When C-site Mo (Mo_C) in 4H-silicon carbide (4H crystal, +2 charged defects at 1E20 cm^-3, Mo relaxes away from the C h-site, interstitial-like with an adjacent vacancy, no scattering by free electrons or holes, direction-averaged) is calculated with PBEsol (partly with r2SCAN force constants) + T-matrix and Boltzmann transport (remark: the same calculation in r2SCAN missed its lab check on dopants that give free carriers; the defect's scattering is probably a little low; from a small supercell, whose images affect the defect strongly), the lattice thermal conductivity at 300 K (free paths limited by boundaries to 20 nm) is 19.8 W/(m K), the lattice thermal conductivity at 300 K (free paths limited by boundaries to 100 nm) is 35.0 W/(m K) and the lattice thermal conductivity at 300 K (free paths limited by boundaries to 1000 nm) is 52.9 W/(m K). In the lab, C (diamond, Fd-3m) shows a defect level above the valence band of 3 eV (for Ni, substitutional Ni, 0/- transition (acceptor), photo-EPR). We ran DD-r2SCAN on Ni at a substitutional site (Ni_C) in cubic diamond (carbon) (lowest formation energy configuration for each q) (remark: the spin is unsure) and found that its transition level above valence band (0/-1) is 2.67 eV, its pressure coefficient of the transition level's height above the valence band (0/-1) is 5 meV/GPa and its pressure coefficient of the transition level's depth below the conduction band (0/-1) is 0 meV/GPa. We ran PBEsol on Ti_3/α-cristobalite SiO₂(101), F coverage 4.9 per nm² (unreacted on the surface) (remark: the same calculation in r2SCAN+rVV10 missed its lab check; rests on an intact structure that is metastable against reacting with the surface; the flat form isn't level) and found that its energy of the heaped or upright form less the flat-lying form is -0.01 eV. We ran ωB97M-V//ωB97X-D3(BJ) on the gas-phase fragmentation reaction [InCl(NH₂)₂]⁺ → [NH₂]⁺ + InCl(NH₂) (remark: not checked against measurements) and found that its dissociation energy at 0 K is 5.21 eV. When HfCl4 adsorbed on a full inhibitor layer of aniline (bound by aniline + OH* → C6H6N* + H2O; 4.5 per nm²), less one molecule per cell, on a-Al₂O₃ (7.2 OH/nm²) (surface cell area 1.11 nm²) is calculated with transition-state theory on ωB97M-V//r2SCAN+rVV10 (remark: not checked against measurements; one patch of a glass that a learned potential made; the slab has a lower form; with estimated vibrations), the Arrhenius activation energy of molecular desorption (250 °C) is 1.79 eV, the log10 of the rate constant of molecular desorption in s⁻¹ (150 °C) is -4.3, the log10 of the rate constant of molecular desorption in s⁻¹ (250 °C) is -0.2 and the log10 of the rate constant of molecular desorption in s⁻¹ (350 °C) is 2.5. We ran rev-vdW-DF2 on cyclo[CH(SiCl₂)CHCHCHCH]* → Cp(ads) + SiCl₂* on the Si-terminated (111) surface of CoSi₂ (remark: this method missed its lab check) and found that its activation barrier from the adsorbed reactant is 0.43 eV. When an O atom (bonded to 2 Ga and 1 Zn; 2.88 Å from the defect) at an O vacancy holding two H (charge +2; as one H on metal and a hydroxyl; the missing O was bonded to 2 In and 1 Ga; nearest metals Ga at 1.8 Å, In at 2.3 Å, In at 2.4 Å, Ga at 3.2 Å and In at 3.4 Å) in reduced-density amorphous InGaZnO₄ (ρ = 5.24 g cm⁻³) is calculated with HSE06 on r2SCAN geometries (remark: such values missed their lab check; a learned potential made the glass), the quadrupole coupling C_Q of ¹⁷O is 5.63 MHz. When PdAsSe in P2₁3 (r2SCAN-optimized geometry) is calculated with LAK, the mean Fermi velocity is 4.19 ×10⁵ m/s. When Pt₂Sr in Fd3̄m (r2SCAN-optimized geometry) is calculated with r2SCAN, the ballistic conductance per area (across the (001) plane) is 0.589 ×10¹⁵ S/m², the ballistic conductance per area (across the (110) plane) is 0.602 ×10¹⁵ S/m² and the ballistic conductance per area (across the (111) plane) is 0.576 ×10¹⁵ S/m². We ran one-shot HSE06 on r2SCAN+rVV10 orbitals and geometries on a T-phase (P42/nmc) HfO₂ (112) film with 8 layers of metal ions and vacuum on both sides (top and bottom surfaces each with 3 HF added per 36 Å², Miller indices of the 3.6 × 3.6 × 5.2 Å cell) (remark: not checked against measurements; it may have no barrier to the lower form; sensitive to the arrangement of H; only metastable; the k-mesh can miss a band edge) and found that its ionisation energy (mean of both faces) is 8.55 eV, its electron affinity (mean of both faces) is 2.05 eV and its calculated band gap (counting any surface states) is 6.50 eV. We ran r2SCAN on a Si dangling bond (backed by two Ge and one O) with added NH2 near the interface of HfO2/SiO2 on Si0.75Ge0.25(001) strained to Si (Si₀.₇₅Ge₀.₂₅ side of interface 4, the lower (001) face of Si₀.₇₅Ge₀.₂₅ against SiO₂, 0.4 Å in) (remark: one site in one model; the site was built around H, so may be tight; a lower structure may be missing; not checked against measurements) and found that its binding energy (positive if bound) relative to a free NH2 radical (charge 0 before and after) is 4.30 eV, its binding energy (positive if bound) relative to a free NH2 radical (Fermi level at the VBM of Si0.75Ge0.25) is 4.30 eV, its binding energy (positive if bound) relative to a free NH2 radical (Fermi level at mid-gap of Si0.75Ge0.25) is 4.30 eV and its binding energy (positive if bound) relative to a free NH2 radical (Fermi level at the CBM of Si0.75Ge0.25) is 4.21 eV. When Sb on Si's site next to Zn on Si's site in diamond cubic Si in Fd-3m (charge 0, spin 1/2, about Cs symmetry, nucleus: Zn with 3 Si at 2.32 to 2.40 Å and 1 Sb at 2.57 Å, part of the defect, 2.39 Å from the atom with the most spin) is calculated with DD-PBE0 on HSE06 geometries (remark: probably depends on the cell's size), the quadrupole coupling eQVzz/h of ⁶⁷Zn is -25.1 MHz and the net spin on the atom (in its Voronoi cell) is 0.102 electrons. We ran RPBE//rev-vdW-DF2 on the reaction HCl* → Cl* + H* on Al/Sc-terminated Al3Sc(111) precovered with 8.6 Cl per nm² (1.16 nm² cell) (remark: the reactant is unbound in this method, so this means little) and found that its activation barrier from the adsorbed reactant is 0.67 eV. When the gas-phase dissociative electron attachment e⁻ + RhCp(CO)2 → Rh(CO)2⁻ + Cp is calculated with PBE0-D3(BJ)//ωB97X-D3(BJ) (remark: not checked against measurements), the thermochemical threshold energy at 0 K is 1.68 eV. When the gas-phase ion-pair formation e⁻ + Sn(O)H → SnO⁺ + H⁻ + e⁻ is calculated with B2GP-PLYP-D3(BJ)//ωB97X-D3(BJ) (remark: not checked against measurements), the thermochemical threshold energy at 0 K is 9.63 eV. When CH₂CCH₂/RhSi(011) (MnP-type, Si-terminated, axes b < a < c) is calculated with r2SCAN+rVV10//rev-vdW-DF2 (remark: the same calculation in rev-vdW-DF2 missed its lab check), the adsorption energy (negative if bound) is -2.06 eV and the formation energy (against CH4(g) and H2(g)) is 3.14 eV. When an O vacancy near the interface of amorphous Al2O3 on amorphous InGaZnO4 (1.4 Å into the amorphous Al2O3 from interface 2, total charge 0, reaction: the O vacancy + H2 → 2 H on its cations) is calculated with r2SCAN (remark: one path at one site in one model; not checked against measurements), the energy of the initial state relative to the neutral site alone and H2 in the gas is 0.24 eV, the energy of the transition state relative to the neutral site alone and H2 in the gas is 1.53 eV and the energy of the final state relative to the neutral site alone and H2 in the gas is -0.43 eV. We ran ωB97M-V//ωB97X-D3(BJ) on the gas-phase dissociation BMe(NMe2) → BMe + NMe2 (remark: not checked against measurements) and found that its bond dissociation energy at 0 K is 4.01 eV. When decomposition of adsorbed CCHCC to adsorbed CHC and adsorbed C2 on Al/Co-terminated CoAl(110) is calculated with harmonic transition-state theory on RPBE//rev-vdW-DF2 (remark: the program warned about an electronic state), the log10 of the backward rate constant in s⁻¹ (300 °C, per site at unit coverages) is 6.8. We ran DD-RSH-CAM on interstitial F in diamond-cubic Ge in Fd-3m (remark: a charge may not be stable; a lower state may be missing; a further charge may be stable; this method missed its lab check) and found that its highest stable charge is 1 e and its lowest stable charge is -1 e. When the elementary step AlH₂F* + * → AlHF* + H* on Al₃Ti(110) with Al termination is calculated with optB88-vdW//rev-vdW-DF2 (remark: this method puts whole depositions too far uphill), the reaction energy (each species adsorbed separately) is 0.07 eV. We ran r2SCAN on F-site Si (Si_F) in trigonal yttrium oxyfluoride and found that its unpaired electrons (charge +5) is 0.0, its unpaired electrons (charge +3) is 0.0, its unpaired electrons (charge +1) is 0.0, its unpaired electrons (charge 0) is 1, its unpaired electrons (charge -1) is 0.0 and its unpaired electrons (charge -2) is 1. When electron-impact polar dissociation of LuBr gas to Br⁻ + Lu⁺ is calculated with CCSD(T)//ωB97X-D3(BJ) (remark: not checked against measurements), the thermochemical threshold energy at 0 K is 6.88 eV. When gaseous InH2Me⁺ (doublet, cation of: dihydrido(methyl)indium) is calculated with ωB97X-D3(BJ), the zero-point energy is 1.241 eV, the lowest harmonic wavenumber is 20 cm-1 and the highest harmonic wavenumber is 3269 cm-1.